Simulation summary

[DFT-r2SCAN] SnMg7Lu2 in P4/mmm, No. 123, interstitial H atom: binding energy of one added H atom = 0.67 eV, volume that one added H atom takes up = -0.8 Å³, change of the cell's net moment with one H atom added = 0.98 μB